Calculated properties

Formula  Case  Theory  Remark  Electrostatic potential step (vacuum above minus below) [V]
monolayer of HfSe2 atop a polar In2Te3 monolayer isostructural with α-In2Se3  commensurate 2×2/√3×√3 heterobilayer, twist angle 30°, strain applied to the polar layer, whose dipole points at HfSe2 on its 4-fold coordinated face  rev-vdW-DF2  not checked against measurements; rough, as the gap is nearly or fully closed  0.387